{"compound": "HfWO4", "space_group": "#7", "method": "DFT-r2SCAN", "remark": "doubtful: it includes the strain energy of another functional's geometry", "alloy formation enthalpy from the P21/c parent compounds HfO2 and WO2 [meV atom⁻¹]": 77.25}
{"compound": "RuRhGa2", "space_group": "#225", "system": "(110)-oriented surface, film 6.3 angstroms in thickness", "method": "DFT-PBEsol", "mean distance to the closest neighbouring atom [Å]": 2.552, "vertical distance between the film's topmost and bottommost nuclei [Å]": 4.377, "closest atom–atom distance [Å]": 2.513}
{"compound": "WSSe", "space_group": "#164", "system": "isolated sheet, 2 monolayers", "method": "WC", "m_e* [m0]": 0.58}
{"compound": "Ag2Ti2SiGe", "space_group": "#31", "system": "neutral missing titanium atom (v_Ti) (7-fold site), calculated in a cell of 24 atoms", "method": "DFT-r2SCAN", "mean radial displacement of the defect's first coordination shell (positive outward) [Å]": -0.029, "maximum host-atom displacement Δr_max [Å]": 0.133}